Computed values

According to HSE06, a neutral Pt vacancy (V_Pt) (site 4 of 4) in Pt9AuCu2 in P4/mmm (48-atom cell, from the pure elements) (remark: doubtful: it includes the strain energy of another functional's geometry) has an E_form of 1.33 eV.
At the PET-OMAD-S (machine-learned potential) level, a neutral Mg vacancy (V_Mg) (site 5 of 5) in Mg15Si in P-6m2 (48-atom cell, Si-rich) shows an E_form of 0.74 eV.
At the r2SCAN level, a neutral Ge vacancy (V_Ge) (4-fold site) in ordered LaRh2Ge1.5Si0.5 in P-4m2 (40-atom cell, from the pure elements) shows an E_form of 1.66 eV.
At the PET-OMAD-S (machine-learned potential) level, a neutral Sn vacancy (V_Sn) (site 2 of 4) in AuCu5Sn4 in P1 (30-atom cell, from the pure elements) shows an E_form of -0.30 eV.
According to r2SCAN+D3(BJ), a neutral Pt-on-S antisite (Pt_S) (next to 3 Sn) in Sn3PtS8 in R-3m (24-atom cell, from the pure elements) has an E_form of 1.64 eV.
According to r2SCAN+D4, a neutral S vacancy (V_S) (next to 3 Mg and 1 Zn) in Mg2CdZn3S6 in Cm (48-atom cell, from the pure elements) (remark: doubtful: it includes the strain energy of another functional's geometry) has an E_form of 4.69 eV.
At the HSE06 level, a neutral Se-on-Hg antisite in Tl2HgSe2 in P21/c (30-atom cell, from the pure elements) (remark: doubtful: it includes the strain energy of another functional's geometry) shows an E_form of 1.99 eV.
At the HSE06 level, a neutral N interstitial in Ba3SrAu4 in Im-3m (32-atom cell, from the pure elements) (remark: doubtful: it includes the strain energy of another functional's geometry) shows an E_form of 0.63 eV.
According to r2SCAN, a neutral Ba-on-Y antisite in BaYCu2Ge2 in P-3m1 (24-atom cell, from the pure elements) has an E_form of 2.80 eV.
According to r2SCAN, a neutral As vacancy (V_As) (site 1 of 2) in In3PAs2 in P6_3mc (36-atom cell, from the pure elements) has an E_form of 2.74 eV.
At the PBEsol level, a neutral Ca-on-Pt antisite (Ca_Pt) (13-fold site) in Ba2CaPt7B2 in C2/m (36-atom cell, from the pure elements) shows an E_form of 1.97 eV.
According to r2SCAN+rVV10, a neutral Mo-on-Al antisite (Mo_Al) (next to 3 Al, 12 Co and 1 Mo) in NbMoCo8Al2 in P3m1 (36-atom cell, from the pure elements) (remark: doubtful: it includes the strain energy of another functional's geometry) has an E_form of 0.52 eV.
According to r2SCAN+SOC, a neutral Y interstitial in La2YGaN in P4/mmm (30-atom cell, from the pure elements) (remark: doubtful: it includes the strain energy of another functional's geometry) has an E_form of 3.71 eV.
According to PET-OMat-S (machine-learned potential), a neutral P vacancy (V_P) in ordered GaP0.5As0.5 in P2_1/m (32-atom cell, from the pure elements) has an E_form of 2.11 eV.
According to r2SCAN+D3(BJ), a neutral O interstitial (O_i) in Zr4CO in Pnc2 (24-atom cell, from the pure elements) has an E_form of -5.66 eV.
According to r2SCAN, a neutral Pb vacancy (V_Pb) in TiPdPb in F-43m (24-atom cell, from the pure elements) has an E_form of 4.45 eV.
According to PBEsol, the neutral C interstitial (C_i) in CuSn2SeS3 in R-3m (28-atom cell, from the pure elements) has an E_form of 2.83 eV.
According to BEEF-vdW, a neutral O interstitial (O_i) in Mg3Zn4O7 in C2 (28-atom cell, from the pure elements) (remark: doubtful: it includes the strain energy of another functional's geometry) has an E_form of 1.97 eV.
According to HSE06, a neutral Al vacancy (V_Al) in ordered YSc0.5Al0.5N2 in I-4 (40-atom cell, from the pure elements) (remark: doubtful: it includes the strain energy of another functional's geometry) has an E_form of 9.37 eV.
At the HSE06+D3(BJ) level, a neutral H interstitial in HfSnPtSe6 in Cm (27-atom cell, from the pure elements) (remark: doubtful: it includes the strain energy of another functional's geometry) shows an E_form of 1.04 eV.
According to PBEsol, a neutral Pb vacancy (V_Pb) (site 2 of 2) in ordered PbHf0.5Ti0.5O3 in Cm (30-atom cell, from the pure elements) has an E_form of 4.52 eV.
According to HSE06, a neutral Nb-on-Ta antisite (Nb_Ta) (site 1 of 2) in Ta2NbV3N6 in P-6 (36-atom cell, from the pure elements) (remark: doubtful: it includes the strain energy of another functional's geometry) has an E_form of 0.10 eV.
At the PBEsol level, a neutral Fe vacancy (V_Fe) (site 4 of 4) in Fe15Ni in Pm-3m (32-atom cell, Ni-rich) shows an E_form of 2.31 eV.
According to HSE06, a neutral Sc vacancy (V_Sc) (site 2 of 2) in LiSc2NbO6 in R3 (40-atom cell, from the pure elements) has an E_form of 14.24 eV.